When IrAlO4 (space group P21/c) is calculated with mBEEF, the density of states within about 0.4 eV of the Fermi level is 0.333 states/eV per atom.
When the Ni(As)⁰ defect (next to 3 Co and 6 Ni) in CoNiAs (space group P-62m) (simulation box of 27 atoms) is calculated with HISS, the density of states within about 0.4 eV of the Fermi level is 0.186 states/eV per atom, the spin polarisation near the Fermi level is 19.17 %, the net spin moment of the cell is 9.866 μB and the largest spin moment on one atom is 2.377 μB.
We ran r²SCAN+D3(BJ)-ATM on the N(C) defect (next to 4 Si) in HfWSi2C4 (space group P3m1) (substitution level 1/16) and found that its density of states within about 0.4 eV of the Fermi level is 0.346 states/eV per atom.
When the Sn(Zr) defect in Y3Zr2N4 (space group P-3m1) (substitution level 1/8) is calculated with DFT-PBEsol, the density of states within about 0.4 eV of the Fermi level is 0.420 states/eV per atom.